Calculated properties

[r2SCAN+rVV10] non-crystalline LaAlO3, reaction La-O + CH3OH → La-OCH3 + H-O of one molecule with one La-O bond, single representative site, r(La–O) = 2.33 Å, 7 O on the attacked La, 1 Al + 2 La on the leaving O, angles to the bond 98°/131° (remark: a learned potential made the glass; other bonds change too; the attacked bond doesn't fully break; includes a lasting rearrangement of the glass): zero-point correction to the reaction energy (from the free gas and the empty glass) = 0.10 eV
[harmonic transition-state theory on r2SCAN+rVV10//rev-vdW-DF2] HCHO(a) → CH2(a) + O(a) on the Mo(110) surface with a preadsorbed fluorine density of 10.7 atoms/nm², slab cell with a surface area of 1.12 nm² (remark: the same calculation in rev-vdW-DF2 missed its lab check on clean surfaces' barriers; the layer has a lower arrangement that the search missed; the layer rearranges into a higher form than its reference, and a lower one may exist; any barrier to entering the layer is left out): log10 of the reaction probability per collision from the gas (300 °C, if the layer doesn't block it) = 0.0
[HSE06 ΔSCF on r2SCAN+rVV10 geometries] hydroxylated m-ZrO2(-111) slab with 4.5 bridge-bonded OH per nm² of surface, Zr atom (in Br3Zr; bonded to 3 Br, and to 3 O of the surface) of the adsorbed product of the step O-H* + ZrBr4 → O-ZrBr3* + HBr, adsorption density 0.75 nm⁻² (remark: not checked against measurements; the product may have lower forms; less sure for a transition metal in a compound): core-level Zr 3d5/2 binding-energy shift (relative to Zr bonded to 4 Br in gaseous ZrBr4) = -2.31 eV
[r2SCAN ΔSCF on r2SCAN+rVV10 geometries] Ir(111) surface with a 1/4 ML (2×2) oxygen overlayer in fcc hollow sites, Cl atom (in Cl2Ga; bonded to Ga) of reacted GaCl3 (split into Cl2Ga (on Ir) and Cl (on Ir)), adsorption density 0.98 nm⁻² (remark: its lab check passed, but had no case like this; other products may be lower): core-level Cl 2p3/2 binding energy (from the Fermi level, calibrated to one measured line) = 198.05 eV
[PBEsol on HSE06 geometries] wurtzite GaN (P63mc), Mn on Ga's site next to a vacancy of N, charge 0, spin 5/2, about Cs symmetry, nucleus: Mn with 3 N at 2.06 Å, part of the defect and with the most spin (remark: transition-metal guests' couplings missed their lab check; the orbital term is left out, and may be large): isotropic ⁵⁵Mn hyperfine coupling a = -61.2 MHz, axial ⁵⁵Mn hyperfine coupling b (A∥ = a + 2b) = -4.79 MHz
[r2SCAN+rVV10] α-cristobalite SiO2(101) with 4.9 single silanols per nm², band of the bend of OH bonded to Si (mixed with the Si-O stretch of OH bonded to Si; motion of the slab's own bonds; the lower in wavenumber of 2 such; one mode per cell) at the reacting site before the step O-SiMe3* + Sn(NMe2)4 → O-Sn(NMe2)3* + SiMe3(NMe2) (earlier: SiMe3(NMe2) binds at O-H and loses NMe2 as HNMe2), 1.6 nm² cell: share of the named motion in the band = 39 %
[HSE06] α-Al2O3, Pt_i, charge -1, spin 1/2, about C1 symmetry, nucleus: O with 3 Al at 1.81 to 1.94 Å and 1 Pt at 2.23 Å, 2.23 Å from the atom with the most spin (remark: this charge is never the stable one): net p spin on the atom (in its PAW sphere) = 0.118 electrons
[LDA] HfO2 (polar orthorhombic Pca2₁) doped with Mg on 6.25% of the cation sublattice and charge-balanced by vacancies on 3.12% of O sites, (001) film, biaxial strain ε = -2%, one quasi-random cation arrangement in a Hf30Mg2O62 cell (remark: not checked against measurements): mean static permittivity (at fixed strain) = 21.6, static permittivity normal to the film (at fixed strain) = 24.8, mean optical permittivity = 5.03, static permittivity along the long axis a (at fixed strain) = 18.5, static permittivity along b (at fixed strain) = 21.6, static permittivity along the polar axis c (at fixed strain) = 24.8
[G0W0@ωB97X-D3(BJ)//ωB97X-D3(BJ)] gaseous Zn(OAc)2, name: bis(acetato)zinc (remark: not checked against measurements): binding energy of occupied level 2 (counted from the highest, with levels of like energy grouped) = 11.4 eV, binding energy of occupied level 3 (counted from the highest, with levels of like energy grouped) = 11.8 eV, binding energy of occupied level 4 (counted from the highest, with levels of like energy grouped) = 12.9 eV, binding energy of occupied level 5 (counted from the highest, with levels of like energy grouped) = 14.0 eV, binding energy of occupied level 6 (counted from the highest, with levels of like energy grouped) = 14.6 eV, binding energy of occupied level 7 (counted from the highest, with levels of like energy grouped) = 15.8 eV
[HSE06] 4H-SiC, Os_Si, 4H polytype, charge +1, spin 1/2, on the quasi-cubic site of Si, about Cs symmetry, nucleus: Si with 4 C at 1.88 to 1.90 Å, 3.15 Å from the atom with the most spin (remark: the isotropic part lacks core polarization): principal ²⁹Si hyperfine value (smallest in size) = 2.35 MHz, principal ²⁹Si hyperfine value (middle in size) = 3.31 MHz, principal ²⁹Si hyperfine value (largest in size) = 3.53 MHz
[LAK on r2SCAN geometries] amorphous In-Ga-Zn-O (In:Ga:Zn = 1:1:2), Zn atom (bonded to 4 O; 3.18 Å from the defect) at interstitial H (charge +1; as a hydroxyl; nearest metals Ga at 2.5 Å, Zn at 2.6 Å, Ga at 2.7 Å, In at 2.7 Å and In at 2.8 Å) (remark: such values missed their lab check; a learned potential made the glass; includes a lasting rearrangement of the glass): quadrupole coupling C_Q of ⁶⁷Zn = 28.3 MHz
[DD-PBE0 on HSE06 geometries] monoclinic HfO2 (P21/c), In on Hf's site next to interstitial H, charge -1, spin 1/2, about C1 symmetry, nucleus: Hf with 7 O at 2.04 to 2.24 Å, 3.54 Å from the atom with the most spin (remark: hardly checked against measurements for such a metal; this charge is never the stable one; the orbital term is left out, and may be large; the isotropic part lacks core polarization): isotropic ¹⁷⁷Hf hyperfine coupling a = 12.9 MHz, axial ¹⁷⁷Hf hyperfine coupling b (A∥ = a + 2b) = -0.38 MHz
[r2SCAN] alpha-Ge, N_Ge–C_Ge pair, at the measured lattice, charge -1, C3v symmetry, atom: the defect's C, with 3 Ge as neighbours (remark: a nearby empty level may soften the modes too much; the cell may be too small): single-atom (Einstein) wavenumber (stiffest axis, with all other atoms held) = 644 cm-1, single-atom (Einstein) wavenumber (middle axis, with all other atoms held) = 643 cm-1, single-atom (Einstein) wavenumber (softest axis, with all other atoms held) = 256 cm-1
[PBE0-D3(BJ) on r2SCAN+rVV10 geometries] non-crystalline MgAl2O4, one H2 molecule, at one cell's bottleneck, in a ring of 2 Al, 2 Mg and 4 O atoms, centred 1.86 Å from the nearest atom of the undisturbed glass, closest contact H to O 1.84 Å (remark: not checked against measurements; a learned potential made the glass): barrier to permeation (highest point of the easiest path through the glass, relative to the free gas) = 1.41 eV, barrier to diffusion (highest point of the easiest path through the glass, relative to the lowest site) = 1.53 eV
[harmonic transition-state theory on optB88-vdW//rev-vdW-DF2] reaction Ru(CH2CHCHCH2)(CO)3* + O* → Ru(CH2CHCHCH)(CO)3* + OH* on Ru(0001) precovered with 10.1 O per nm², slab cell with a surface area of 1.59 nm² (remark: the same calculation in rev-vdW-DF2 missed its lab check on clean surfaces' barriers; a ligand is bound by another atom than usual; may be too fast, as any rise to the separated fragments isn't counted): log10 of the forward rate constant in s⁻¹ (200 °C, per site at unit coverages) = 1.2, log10 of the forward rate constant in s⁻¹ (300 °C, per site at unit coverages) = 3.8, log10 of the forward rate constant in s⁻¹ (400 °C, per site at unit coverages) = 5.7
[r2SCAN] tetragonal Ta4N5 (#87), Rh_i (remark: not checked against measurements): solution energy (against bulk Rh) = 3.02 eV